First-principles data

Q: What does r2SCAN, on the structure from HSE06 give for Rb2CaMg(BO3)2 (P-3m1, no. 164)?
A: The ε_∞ (r2SCAN) is 2.88.

Q: What does r2SCAN, on the structure from HSE06 give for GaAlGe2Te2 (R3m, no. 160)?
A: The ε_∞ (r2SCAN) is 8.75.

Q: What does r2SCAN, on the structure from HSE06 give for lead bismuth oxyiodide (Cmcm, no. 63)?
A: The ε_∞ (r2SCAN) is 6.16.

Task: estimate the r2SCAN, on the structure from r2SCAN+rVV10 result for CdAsP (I212121).
Answer: ε_∞ (r2SCAN) 11.11

Task: estimate the r2SCAN, on the structure from r2SCAN result for arsenopyrite-type OsAsS.
Answer: ε_∞ (r2SCAN) 15.81